Computed values

crystal & system & method & remark & per-cell infrared absorption intensity summed over x and y in the surface plane [km/mol] \\
\hline
OH-terminated α-cristobalite SiO$_{2}$(101) with 4.9 single Si-OH groups per nm² & band of the torsion of OH bonded to Si (one mode per cell) at the reacting site after the step O-H* + HfCp2Cl2 → O-Hf(C5H5)2Cl* + HCl, 1.6 nm² per periodic cell & DFT-PBEsol & not checked against measurements; the product may have lower forms; less sure, as it couples to atoms that were held; rough, from few k-points & 94 \\